bare GaN(10-10), Cl atom (in ClH2Si; bonded to Si, and to Ga of the surface) of reacted SiH2Cl2 (split into ClH2Si (on Ga and N) and Cl (on Ga)), coverage 1.01 per nm² / HSE06 ΔSCF on r2SCAN+rVV10 geometries (remark: its lab check passed, but had no case like this; other products may be lower) / chlorine 2p3/2 ionisation energy referred to the adsorbate-free surface's vacuum level after calibration against a single measured line 205.08 eV
pristine (010) facet of Pnma NiSi (smallest lattice constant b), Cl atom (in Cl2Ge; bonded to Ge, and to Si of the surface) of reacted GeCl4 (split into Cl3Ge (on Ni and Si) and Cl (on Si)), areal coverage of 0.89 per square nanometer / PBEsol ΔSCF on r2SCAN+rVV10 geometries (remark: its lab check passed, but had no case like this; the thin slab distorts; the surface is metastable, as it has a lower form; other products may be lower) / Cl 2p3/2 XPS peak position on a Fermi-referenced binding-energy scale calibrated with one measured line 199.12 eV
non-crystalline SiO2 carrying 4.1 OH per nm² of surface, Cl atom (bonded to B; accepting an H bond from O; one of 3 alike) of intact adsorbed BCl3, areal coverage of 0.69 per square nanometer / r2SCAN ΔSCF on r2SCAN+rVV10 geometries (remark: its lab check passed, but had no case like this; one small patch, and a learned potential made the glass; the surface is metastable, as it has a lower form) / chlorine 2p3/2 ionisation energy referred to the adsorbate-free surface's vacuum level after calibration against a single measured line 205.13 eV
bare (100)-oriented silicon surface with asymmetric dimers in a primitive (2×2) pattern, Cl atom (bonded to Si of the surface; one of 2 alike) of reacted SnCl4 (split into Cl2Sn (on Si) and 2 × Cl (on Si)), areal coverage of 0.85 per square nanometer / HSE06 ΔSCF on r2SCAN+rVV10 geometries (remark: its lab check passed, but had no case like this; other products may be lower) / chlorine 2p3/2 ionisation energy referred to the adsorbate-free surface's vacuum level after calibration against a single measured line 204.10 eV